First-principles data

[PBEsol] SrSnP [P4/nmm]: mean atomic volume = 27.7 Å3/atom
[r2SCAN] InAl2NP2 [I-4m2]: mean atomic volume = 17.8 Å3/atom
[HSE06] La2CoGe [R3m]: mean atomic volume = 29.9 Å3/atom
[HSE06] BaMoF6 [R-3]: mean atomic volume = 23.5 Å3/atom